First-principles data

When an In atom (bonded to 6 O at 2.16 to 2.52 Å) in amorphous ternary oxide containing indium and zinc in a mole ratio of 1 to 5 (defect-free, quenched sample 1) is calculated with r2SCAN with semicore states (remark: such values missed their lab check, which had only other elements; a learned potential made the glass), the ¹¹⁵In quadrupole coupling C_Q (eQV_zz/h) is 237 MHz.
We ran r²SCAN on an O atom (bonded to 1 Ga and 3 Zn; 2.97 Å from the defect) at interstitial H (charge -1; as H on metal; nearest metals Zn at 1.7 Å, In at 1.9 Å, Zn at 2.6 Å, Ga at 2.8 Å and Ga at 3.0 Å) in a-InGaZnO4 (cooling rate 270 K/ps) (remark: not checked against measurements; a learned potential made the glass; usually not the lowest form at this charge; without the cell's charged background, about 0.2 eV higher per unit of positive charge; with the core hole its sign may differ) and found that its O 1s XPS binding energy shift (initial-state approximation) referenced to the mean of all O sites in the defect-free film is -0.19 eV and its initial-state oxygen 1s core-electron binding energy minus that of the same atom without the defect is -0.13 eV.
When the SiCl3F adsorbate on a Mo/Si-terminated (110) slab of tetragonal MoSi2 is calculated with optB88-vdW//rev-vdW-DF2 (remark: the same calculation in rev-vdW-DF2 missed its lab check on binding energies), the ΔG_ads (harmonic approximation, 200 °C, 10 Pa) is -0.56 eV, the ΔG_ads (harmonic approximation, 300 °C, 10 Pa) is -0.31 eV and the ΔG_ads (harmonic approximation, 400 °C, 10 Pa) is -0.07 eV.
When the gas-phase reaction HfCpCl3 + cyclo[OSiH2OSiH2OSiH2OSiH2] → Hf(OSiH2OSiH2OSiH2OSiH2Cl)CpCl2 (second reactant: a molecular model of a siloxane ring of four Si; surface modeled: silica) is calculated with r2SCAN-D4//ωB97X-D3(BJ) (remark: not checked against measurements), the 298 K reaction enthalpy is 4.6 kJ mol⁻¹.
When C_i in the Mo(110)/a-Al2O3/Mo(110) stack with 6.2 excess O per nm² (in the electrode's outer plane at interface 1, 8.9×10¹³ per cm²) is calculated with GGA-PBEsol (remark: one site in one model; only its sign was checked against measurements), the change in n-type Schottky barrier height, ΔSBH_n (positive with rising EWF) is 0.17 eV.
We ran rev-vdW-DF2 with spin-orbit coupling on WSe2 (3 ML, layer sequence AbA BcB AbA) (sites lettered from the bottom, anions in capitals, doped by two symmetric gates, carriers at 300 K, atoms held fixed, steps are vacuum above minus below, each extrapolated to the plane midway between the outermost atoms) (remark: the same calculation in r2SCAN+rVV10 missed its lab check) and found that its electrostatic potential jump at a sheet electron density of 3×10¹³ cm⁻² is 0.0 mV.
When the scission of surface-bound HCl into adsorbed Cl and H on the Si-terminated (011) plane of IrSi (Miller indices referred to axes with b < a < c) is calculated with harmonic transition-state theory on r2SCAN+rVV10//rev-vdW-DF2 (remark: the same calculation in rev-vdW-DF2 missed its lab check on barriers), the log10 of the forward rate coefficient in s⁻¹ at 200 °C is 12.1, the log10 of the forward rate coefficient in s⁻¹ at 300 °C is 12.1, the log10 of the forward rate coefficient in s⁻¹ at 400 °C is 12.1, the log10 of the backward rate constant in site⁻¹ s⁻¹ at 300 °C and unit coverages is -1.4 and the log10 of the reaction probability per gas-surface collision at 300 °C is 0.0.
When an O atom (bonded to 2 In and 1 Zn; 2.90 Å from the defect) at an O vacancy holding one H (charge -1; as H on metal; the missing O was bonded to 2 In, 1 Ga and 1 Zn; nearest metals In at 1.8 Å, In at 1.9 Å, In at 2.7 Å, In at 3.3 Å and Ga at 3.6 Å) in amorphous In-Ga-Zn-O (In:Ga:Zn = 5:1:3) is calculated with r²SCAN (remark: such values missed their lab check; a learned potential made the glass; it may ionize in a larger cell; metals trap two of the electrons, and in HSE06 such forms are almost never as stable as charge +1), the electric quadrupole coupling constant C_Q of the O-17 nucleus is 3.31 MHz and the η (EFG) is 0.81.
When the reaction Hf(OtBu)4 → Hf(OtBu)3* + OtBu* (Hf(OtBu)4 = tetrakis(tert-butoxo)hafnium) on Cu(111) (clean surface) (1.48 nm² cell, gas at 10 Pa) is calculated with transition-state theory on optB88-vdW//r2SCAN+rVV10 (remark: r2SCAN+rVV10 missed its lab check on sticking probabilities; crowded by its periodic images; the product can fall back, so it assumes a further step that takes 1 s), the log10 of the net rate per site in s⁻¹ at 150 °C, ignoring competing reactions is 3.6, the log10 of the net rate per site in s⁻¹ at 250 °C, ignoring competing reactions is 0.0, the log10 of the net rate per site in s⁻¹ at 350 °C, ignoring competing reactions is -2.5 and the log10 of the net rate per site in s⁻¹ at 450 °C, ignoring competing reactions is -4.3.
When the gas-phase reaction FeCpCl(CO)2 → FeCpCl(CO) + CO is calculated with a collision-limit estimate on r2SCAN-D4//PBE0-D3(BJ) (remark: not checked against measurements; a ground state's spin is unsure), the upper limit of log10 k∞ (k∞ in s⁻¹) at 200 °C is 3.2, the upper limit of log10 k∞ (k∞ in s⁻¹) at 300 °C is 6.0 and the upper limit of log10 k∞ (k∞ in s⁻¹) at 400 °C is 7.9.
We ran r2SCAN+rVV10 on the reaction Si-O + HCl → Si-Cl + H-O of one molecule with one Si-O bond in amorphous silicon oxyfluoride (SiOF) whose F atomic fraction is 7% (represented by Si36F8O68) (at one 1.62 Å bond picked for a low transition state, with the attacked Si bonded to 4 O, and the leaving O to 2 Si at an angle of 131° to the bond, at the transition state) (remark: the glass is a bond-switching model; leaves out any barrier to the bond's final parting; a higher saddle may lie on the way) and found that its interatomic distance from the attacked Si center to the leaving-group O is 1.78 Å, its distance of the molecule's chlorine atom from the attacked silicon atom is 2.46 Å, its separation of the migrating hydrogen from the molecule-derived chlorine is 1.89 Å and its distance of the transferred hydrogen atom from the leaving oxygen atom is 1.03 Å.
When chain-C6 adsorbed on Mo(110) (chain-C6: a chain of bare carbon atoms) is calculated with rev-vdW-DF2, the minimum bond length from adsorbed-species carbon to surface molybdenum is 2.04 Å and the longest C–C bond in the adsorbed species is 1.44 Å.
We ran r2SCAN on HSE06 geometries on the O–vacancy complex (O_i–V_Si) in 4H-carborundum [No. 186] (4H polytype, charge +1, spin 1/2, on the hexagonal site of Si, about Cs symmetry, nucleus: C with 3 Si at 1.84 Å, with the most spin) (remark: a lower, rearranged state exists) and found that its N↑ − N↓ in the atom's Voronoi cell is 0.700 electrons.
When atomic O adsorbed on Ir(111) is calculated with rev-vdW-DF2, the sum of net atomic Bader charges over the adsorbate is -0.77 e, the Δφ on adsorption at 1.03 nm² per adsorbate is 0.06 eV and the highest harmonic vibrational frequency of the adsorbate is 492 1/cm.
When cyclo[CH2CHCHCHCHCH] adsorbed on Ru(0001) is calculated with r2SCAN+rVV10//rev-vdW-DF2 (remark: the same calculation in rev-vdW-DF2 missed its lab check), the reaction energy of formation from gaseous CH4 and gaseous H2 is 4.41 eV.
We ran GGA-PBEsol on the band of the antisymmetric Si-H stretch of SiH3 bonded to Si (2 modes per cell) at the reacting site after the step Si2H6(g) → SiH3* + SiH3* (at the two atoms of one dimer (bare Si and bare Ge)) on otherwise H-passivated Si(001)-(2×1) surface (2.4 nm² cell) (remark: not checked against measurements; the product may have lower forms) and found that its surface-normal component of the infrared intensity per cell is 2.9 km/mol.